Calculated properties

At the r2SCAN level, a neutral Ag-on-Al antisite (next to 4 Ag and 8 Al) in Ag3Al5 [P2/m] (32-atom cell) shows a density of states within about 0.4 eV of the Fermi level of 0.302 states/eV per atom. According to vdW-DF-cx, Nb3VRh4In2 [Amm2, no. 38] (remark: doubtful: it includes the strain energy of another functional's geometry) has an energy of mixing from V2Rh2In and Nb2Rh2In in the I4/mmm structure of 21.55 meV/atom. At the HSE12 level, a Na4AgCl5(11-20) slab [R-3m, no. 166] (7.9-Å-thick slab) shows an ionization potential of 6.69 eV. According to HSE06, a vanadium-for-Mo substitution in cesium scandium molybdate [P-3m1, no. 164] (1 out of 6) (remark: doubtful: the cell's symmetry or starting geometry may have kept it from a lower structure) has a theoretical widest gap near the Fermi level of 3.662 eV and a theoretical gap between filled and empty levels of 1.341 eV. According to LDA, the (100) surface of LaRuNiGa2 [P4/nmm] (8.7 Å film) has a work function of 4.05 eV. At the HISS level, Ir_W in tungsten diarsenide [C2/m, no. 12] (1 out of 12) shows a density of states within about 0.4 eV of the Fermi level of 0.249 states/eV per atom. According to HISS, the (10-11) surface of Ti8Ta6Al [R-3] (11.8 Å film) has a theoretical band gap of 0.00 eV. According to PET-OMat-S (machine-learned potential), V4Mo5 [I4/mmm, no. 139] has a shear modulus (Hill average) of 66.49 GPa, a Young's modulus (Hill average) of 181.3 GPa, an elastic constant C11 of 365.0 GPa, an elastic constant C12 of 149.9 GPa, an elastic constant C13 of 147.9 GPa and an elastic constant C33 of 366.8 GPa. At the LDA level, a TiVCrMn(110) slab [F-43m, no. 216] (6.2-Å-thick slab) (remark: doubtful) shows a net moment of 0.34 μB per atom. At the HSE06 level, a Mg5Rh6Sn(010) slab [Cmmm, no. 65] (13.1-Å-thick slab) (remark: doubtful) shows a density of states within about 0.2 eV of the Fermi level of 0.392 states/eV per atom. According to r2SCAN, Fr2WBr6 [Fm-3m, no. 225] has a volume of 36.2 Å³ per atom. According to PBEsol, V_Se[0] (next to 6 In) in In5Ga2Te5Se2 [P1, no. 1] (42-site supercell) has a mean outward shift of the defect site's first shell of neighbours of -0.303 Å and a largest shift of a host atom of 0.891 Å. According to rVV10, InSnGaF6 [P3] has a lattice constant a of 5.795 Å. According to PBEsol, NbW2CrN2 [P4mm, no. 99] has a lattice constant a of 3.036 Å, a lattice constant c of 7.615 Å, a density of 12.79 g/cm³, a mean distance to the nearest neighbour of 2.081 Å and a mean distance from W to its nearest neighbour of 2.075 Å. At the r2SCAN level, LiOsF6 [R-3, no. 148] shows an energy of formation of -2.37 eV per atom. At the LDA level, a (110) thin film of Au4Si (approx. thickness 8 Å, Cd instead of the outermost Au) shows a work function of 4.12 eV. At the optB88-vdW level, Cl substituting for Se (next to 2 Ga and 2 In) in In3Ga3Se8 [R-3m] (1 in 16) shows a density of states within about 0.4 eV of the Fermi level of 0.305 states/eV per atom. According to vdW-DF-cx, HfRhSi [Pnma, no. 62] has a theoretical band gap of 0.00 eV. According to BEEF-vdW, W2Sn2Te5S3 [P1, no. 1] (remark: doubtful: it includes the strain energy of another functional's geometry) has an energy of formation of -0.07 eV per atom. At the r2SCAN+rVV10 level, MgV2P2O10 [C2/m, no. 12] shows a largest spin moment on one atom of 0.787 μB. At the PBEsol level, CuHg2InSe4 [Cm] shows a bulk modulus of 53 GPa. At the r2SCAN level, V_Si[0] in SiGe [P3m1, no. 156] (supercell size: 36 atoms, chemical potential limit: Si-rich) shows a defect formation energy of 3.03 eV. At the r2SCAN+SOC level, an Y4PtZn2Al(11-20) slab [R-3m, no. 166] (7.5-Å-thick slab) shows a work function of 3.63 eV. At the r2SCAN level, Os_Fe (13-fold site) in epsilon-Fe5Al8 (1 out of 10) (remark: doubtful) shows a net spin moment of the cell of 16.18 μB.